yttrium tantalum germanide Y2Ta3Ge4 [P21/c] / DFT-r2SCAN / magnetic moment: 0.00 μB/atom
lithium beryllium phosphide LiBe4P3 [R-3m] / DFT-r2SCAN / magnetic moment: 0.00 μB/atom
CaP2Si [P41212] / DFT-r2SCAN / magnetic moment: 0.00 μB/atom
Ge2P2S6 [R-3] / r²SCAN+rVV10 / magnetic moment: 0.00 μB/atom
S24Sc23Se24Tc [P1] / DFT-r2SCAN (remark: the magnetic order is undecided) / magnetic moment: 0.03 μB/atom
barium gallium oxide Ba3GaO5 [I4/mcm] / DFT-r2SCAN / magnetic moment: 0.11 μB/atom
radium calcium oxide Ra3CaO4 [C2/m] / DFT-r2SCAN / magnetic moment: 0.00 μB/atom
nickel tin tungsten oxide Ni16Sn15WO48 [R3] / r²SCAN+U / magnetic moment: 0.00 μB/atom
Ag2InBSe4 [I-4] / DFT-HSE06 / magnetic moment: 0.00 μB/atom
Sc-Pd-Ag compound Sc2Pd3Ag3 [P63/mmc] / DFT-r2SCAN / magnetic moment: 0.00 μB/atom
Ca2CoTeO6 [P21/c] / r²SCAN+U / magnetic moment: 0.00 μB/atom
Sr-Cu-Au compound Sr3CuAu2 [Pnma] / DFT-r2SCAN / magnetic moment: 0.00 μB/atom